When the bismuth tin antimonide Bi<sub>2</sub>Sn<sub>3</sub>Sb<sub>6</sub> (R3m) is calculated with MACE-MPA-0 (machine-learned potential) (remark: without LO-TO splitting), the highest-frequency Γ mode without LO–TO splitting is 132 1/cm.
We ran DFT (r2SCAN) on the gold mercury gallium telluride AuHg<sub>2</sub>GaTe<sub>4</sub> (I-4) (remark: without LO-TO splitting) and found that its highest-frequency Γ mode without LO–TO splitting is 198 1/cm.
When Sc<sub>4</sub>GaC<sub>2</sub>Pb (P-6m2) is calculated with hybrid DFT (HSE06) (remark: without LO-TO splitting), the highest-frequency Γ mode without LO–TO splitting is 582 1/cm.
When intermetallic Co<sub>2</sub>PtPd (P4/mmm) is calculated with DFT (PBEsol) (remark: without LO-TO splitting), the highest-frequency Γ mode without LO–TO splitting is 262 1/cm.
When C<sub>4</sub>HClN<sub>2</sub>S<sub>2</sub> (P2<sub>1</sub>/c) (at 1.5 GPa) is calculated with rVV10 (remark: without LO-TO splitting), the highest-frequency Γ mode without LO–TO splitting is 3083 1/cm.
We ran SevenNet-l3i5 (machine-learned potential) on intermetallic Ca<sub>8</sub>Li<sub>6</sub>AlCd (Cmmm) (remark: without LO-TO splitting) and found that its highest-frequency Γ mode without LO–TO splitting is 235 1/cm.
When ordered In<sub>0.5</sub>Ga<sub>0.5</sub>Bi (P3m1) is calculated with DFT (r2SCAN) (remark: without LO-TO splitting), the highest-frequency Γ mode without LO–TO splitting is 176 1/cm.
We ran PET-MAD-S 1.6 (machine-learned potential) on Ca<sub>4</sub>As<sub>2</sub>BrI (R-3m) (remark: without LO-TO splitting) and found that its highest-frequency Γ mode without LO–TO splitting is 240 1/cm.
When intermetallic Ti<sub>2</sub>Mo<sub>2</sub>AgCu<sub>3</sub> (P4mm) is calculated with PET-OMat-S (machine-learned potential) (remark: without LO-TO splitting), the highest-frequency Γ mode without LO–TO splitting is 246 1/cm.
We ran MACE-MPA-0 (machine-learned potential) on intermetallic TaVCo<sub>6</sub> (Pmm2) (remark: without LO-TO splitting) and found that its highest-frequency Γ mode without LO–TO splitting is 253 1/cm.
We ran SevenNet-0 (machine-learned potential) on the zirconium nickel arsenide ZrNi<sub>5</sub>As (P4/mmm) (remark: without LO-TO splitting) and found that its highest-frequency Γ mode without LO–TO splitting is 260 1/cm.
When Ta3V4 (I4/mmm) is calculated with DFT (r2SCAN) (remark: without LO-TO splitting), the highest-frequency Γ mode without LO–TO splitting is 241 1/cm.
When intermetallic AgInSn (F-43m) is calculated with DFT-LDA (remark: without LO-TO splitting), the highest-frequency Γ mode without LO–TO splitting is 141 1/cm.
When C<sub>13</sub>H<sub>12</sub>N<sub>2</sub>O<sub>2</sub> (P-1) (at 3 GPa) is calculated with rVV10 (remark: without LO-TO splitting), the highest-frequency Γ mode without LO–TO splitting is 3155 1/cm.
We ran r2SCAN+D3(BJ) on C<sub>10</sub>H<sub>6</sub>Tl<sub>2</sub>F<sub>4</sub>N<sub>4</sub> (C2/m) (at 4 GPa) (remark: without LO-TO splitting) and found that its highest-frequency Γ mode without LO–TO splitting is 3301 1/cm.
When Lu<sub>2</sub>S<sub>2</sub>Te (Immm) is calculated with DFT (PBEsol) (remark: without LO-TO splitting), the highest-frequency Γ mode without LO–TO splitting is 318 1/cm.
We ran SevenNet-0 (machine-learned potential) on intermetallic Ir<sub>5</sub>Co (Cmmm) (remark: without LO-TO splitting) and found that its highest-frequency Γ mode without LO–TO splitting is 185 1/cm.
When intermetallic TiV<sub>2</sub>Mo (Immm) is calculated with MACE-MPA-0 (machine-learned potential) (remark: without LO-TO splitting), the highest-frequency Γ mode without LO–TO splitting is 290 1/cm.
We ran DFT (PBEsol) on intermetallic Fe<sub>7</sub>Co<sub>3</sub>PdNi<sub>3</sub> (P4mm) (remark: without LO-TO splitting) and found that its highest-frequency Γ mode without LO–TO splitting is 287 1/cm.
When intermetallic CaTaNbIr<sub>3</sub> (I4/mmm) is calculated with PET-OMat-S (machine-learned potential) (remark: without LO-TO splitting), the highest-frequency Γ mode without LO–TO splitting is 262 1/cm.
When Ca2Ag2STeF2 (P4mm) is calculated with rev-vdW-DF2 (remark: without LO-TO splitting), the highest-frequency Γ mode without LO–TO splitting is 311 1/cm.
We ran PET-MAD-S 1.6 (machine-learned potential) on Cu5Pb (C2/m) (remark: without LO-TO splitting) and found that its highest-frequency Γ mode without LO–TO splitting is 209 1/cm.
We ran DFT (PBEsol) on Ba3As2Bi (P-62m) (remark: without LO-TO splitting) and found that its highest-frequency Γ mode without LO–TO splitting is 185 1/cm.
We ran PET-OMAD-S (machine-learned potential) on intermetallic Pt<sub>4</sub>In<sub>3</sub>Tl (Fmmm) (remark: doubtful: it relaxed to a cell whose proportions differ from the given one's by over 8%; without LO-TO splitting) and found that its highest-frequency Γ mode without LO–TO splitting is 193 1/cm.